Crystal, System, Functional, Remark, Result
adlayer of IrCp on Ir(100), in-plane cell area 1.86 nm², RPBE//rev-vdW-DF2, "not checked against measurements; a forced packing, past saturation", "adsorbate formation energy averaged over the layer, 5.4 nm⁻², with chemical potentials set by Ir(s), CH₄(g) and H₂(g) 7.52 eV"
adsorbed fluorine atoms on the Al-terminated D0₂₃-ZrAl₃(110) surface, in-plane cell area 1.47 nm², optB88-vdW//rev-vdW-DF2, not checked against measurements; the surface itself rearranges; lies above a mixture of thinner and denser layers in rev-vdW-DF2, "E_f per adsorbate at 8.2 nm⁻² (average, referenced to F₂(g)) -4.46 eV; E_f per adsorbate at 10.2 nm⁻² (average, referenced to F₂(g)) -4.50 eV; E_f per adsorbate at 12.2 nm⁻² (average, referenced to F₂(g)) -4.56 eV"
an adlayer of CH3O on Al-terminated Ni2Al3(10-11), 1.21 nm² cell, rev-vdW-DF2, "not checked against measurements; the surface itself rearranges; at best metastable in rev-vdW-DF2; may be far too high, as forms that rebuild the surface were set aside", "ΔEf per adsorbate at θ = 13.2 nm⁻² (ref. CH₄(g), H₂O(g), H₂(g)) 0.50 eV"
Al/Ru-terminated RuAl(110) with an adlayer of N atoms, in-plane cell area 1.01 nm², optB88-vdW//rev-vdW-DF2, "not checked against measurements; the surface itself rearranges; may be far too high, as forms that rebuild the surface were set aside", "E_f per adsorbate at 14.8 nm⁻² (average, referenced to N₂(g)) -0.17 eV; E_f per adsorbate at 15.8 nm⁻² (average, referenced to N₂(g)) 0.64 eV"